DFT results

Q: What does DFT (r2SCAN) give for CrFe4Rh5 [P4/mmm, #123]?
A: The D(EF) is 0.70 per eV per atom.

Task: estimate the r²SCAN+rVV10 result for MnZr4Te8 [C2/m].
Answer: D(EF) 0.34 per eV per atom

Task: estimate the DFT (r2SCAN) result for Sr3CaRh [C2/m].
Answer: D(EF) 0.58 per eV per atom

Task: estimate the DFT (r2SCAN) result for antiperovskite Mn3NiN [Pm-3m].
Answer: D(EF) 0.56 per eV per atom

Q: What does DFT (r2SCAN) give for Cu6Au5Ga [Cmmm, #65]?
A: The D(EF) is 0.30 per eV per atom.

Task: estimate the DFT (r2SCAN) result for Sc5Ni2Al4 [Pbam, #55].
Answer: D(EF) 0.60 per eV per atom

Q: What does DFT (r2SCAN) give for Hg4CdF12 [I4/mmm, #139]?
A: The D(EF) is 0.31 per eV per atom.

Task: estimate the DFT (r2SCAN) result for Rh3InSnS2 [R-3m, #166].
Answer: D(EF) 0.18 per eV per atom

Q: What does DFT (r2SCAN) give for BaCu4S4 [I4/m, #87]?
A: The D(EF) is 0.53 per eV per atom.

Q: What does DFT (r2SCAN) give for Y4PNS2 [P2/m, #10]?
A: The D(EF) is 0.29 per eV per atom.

Q: What does DFT (r2SCAN) give for Ti8Ga2C3N3 [P-3m1, #164]?
A: The D(EF) is 0.34 per eV per atom.

Task: estimate the DFT (r2SCAN) result for Y5Ni2 [C2/c, #15].
Answer: D(EF) 1.12 per eV per atom

Q: What does DFT (r2SCAN) give for La2Sc3Rh2 [C2/m, #12]?
A: The D(EF) is 0.97 per eV per atom.

Task: estimate the DFT (r2SCAN) result for AuRhSnS3 [Cmcm].
Answer: D(EF) 0.29 per eV per atom

Task: estimate the DFT (r2SCAN) result for YPd8 [I4/mmm, #139].
Answer: D(EF) 1.05 per eV per atom

Q: What does DFT (r2SCAN) give for WMnFe4 [F-43m, #216]?
A: The D(EF) is 0.60 per eV per atom.

Q: What does DFT (r2SCAN) give for PtAuSb4 [P21/c, #14]?
A: The D(EF) is 0.42 per eV per atom.

Task: estimate the r²SCAN+rVV10 result for Sr3La3YTe8 [R-3m, #166].
Answer: D(EF) 0.35 per eV per atom

Q: What does DFT (r2SCAN) give for Li3Mn2HfSe6 [C2/m]?
A: The D(EF) is 0.34 per eV per atom.

Task: estimate the DFT (r2SCAN) result for Hf2Fe3Ge [R-3m, #166].
Answer: D(EF) 0.39 per eV per atom

Task: estimate the DFT (r2SCAN) result for Ni4RhPt4 [I4/mmm, #139].
Answer: D(EF) 0.94 per eV per atom

Q: What does r²SCAN+rVV10 give for Ni11Ge2Te4 [P4mm]?
A: The D(EF) is 0.51 per eV per atom.

Q: What does DFT (r2SCAN) give for ScZrRhIr [F-43m, #216]?
A: The D(EF) is 0.62 per eV per atom.

Task: estimate the DFT (r2SCAN) result for La3RhIr2Sn3 [P-62m, #189].
Answer: D(EF) 0.76 per eV per atom

Q: What does DFT (r2SCAN) give for Sc4CNS2 [P-3m1]?
A: The D(EF) is 0.27 per eV per atom.

Q: What does DFT (r2SCAN) give for LaPd4In2Al [R-3m, #166]?
A: The D(EF) is 0.49 per eV per atom.

Q: What does r²SCAN+rVV10 give for La2Y2CSb2 [I4/mmm]?
A: The D(EF) is 0.82 per eV per atom.

Q: What does DFT (r2SCAN) give for Ca2PtGe3 [Fmmm, #69]?
A: The D(EF) is 0.34 per eV per atom.

Q: What does DFT (r2SCAN) give for Ca4FeSn8 [Pmm2]?
A: The D(EF) is 0.55 per eV per atom.

Q: What does DFT (r2SCAN) give for CuGe [P63/mmc]?
A: The D(EF) is 0.32 per eV per atom.

Q: What does DFT (r2SCAN) give for CeRhIn [P-62m]?
A: The D(EF) is 1.54 per eV per atom.

Q: What does DFT (r2SCAN) give for TaPt12Al3 [P4/mmm]?
A: The D(EF) is 0.45 per eV per atom.